## VBrCl (Cm, no. 8), at p = 1 GPa
PBE0 results
computed VBM–CBM gap: 4.73 eV

## W3MoS4Te4 (Pm, no. 6), +3% uniaxial strain parallel to [010]
r2SCAN+D3(BJ) results
maximum distance from Te to its first-shell neighbors: 2.769 Å
average transverse strain: -1.029 %

## ZrW3Si8 (Amm2, no. 38), constrained to the ZrTi3Si8 lattice
r²SCAN results
D(E) averaged from about 0.4 eV below to about 0.4 eV above EF: 0.425 states/eV per atom

## TaGeSi (Fdd2)
GGA-PBEsol results
heat of formation: -0.38 eV/atom

## Ta2Zr2C3Si (R3m)
PET-OMAD-S (machine-learned potential) results
lowest ω_opt(Γ) (< 0 if imaginary): 75.89 cm⁻¹

## Y2SeTe2 (P-6m2, no. 187)
MACE-MPA-0 (machine-learned potential) results
remark: without LO-TO splitting
highest phonon wavenumber at q = 0 (without LO–TO splitting): 236 cm⁻¹

## Pb4Sn3Te7 (C2/m, no. 12), uniaxial [100] strain of +3%, laterally clamped
MS2 results
computed Eg (direct): 0.368 eV

## Zr2SSe3 (P-3m1)
PBE+D3(BJ) results
shear modulus (VRH average): 16.56 GPa
E_Hill: 43.80 GPa
elastic tensor component C11: 118.0 GPa
elastic tensor component C12: 48.35 GPa
elastic tensor component C13: 15.05 GPa
elastic tensor component C33: 41.38 GPa

## GeSb2Se4, two-dimensional structure
PBE0@PBE results
computed Eg (direct): 1.182 eV

## AlN (aluminium nitride)
GGA-PBEsol results
heat of formation: -1.50 eV/atom
experimental value: formation enthalpy -318 kJ/mol (298.15 K)

## CoAgAl2 (P4/mmm, no. 123), in the ferromagnetic phase
r²SCAN results
cell volume per atom: 13.8 A^3/atom

## Co5Ni2Cu (P3m1, no. 156)
GGA-PBEsol results
D(E) averaged from about 0.2 eV below to about 0.2 eV above EF: 0.941 states/eV per atom
spin polarisation in the vicinity of the Fermi level: -65.19 %
largest atomic spin magnetic moment: 1.723 μB

## Hf3MoN4 (Imm2, no. 44)
PET-OMat-S (machine-learned potential) results
shear modulus (VRH average): 145.4 GPa
E_Hill: 368.9 GPa
ν_VRH: 0.269
polycrystalline longitudinal sound velocity: 6.013 km s⁻¹
polycrystalline transverse sound velocity: 3.380 km s⁻¹
Debye characteristic temperature from elastic data: 500.2 K

## Pt3Ni3Ge2Si (Pm, no. 6), (001) plane strained biaxially by -4.5%, remaining dimensions unchanged
GGA-PBE results
computed VBM–CBM gap: 0.00 eV

## LiPS2 (C2/m, no. 12), constrained to the LiVS2 lattice
LDA results
computed VBM–CBM gap: 0.45 eV

## ordered Mg0.5Zn0.5O (R-3m, no. 166), +4.5% uniaxial strain parallel to [0001]
PBE+D3(BJ) results
computed VBM–CBM gap: 2.14 eV
experimental value: Mg0.5Zn0.5O (alloy): band gap 4.5 eV (film, metastable solid solution)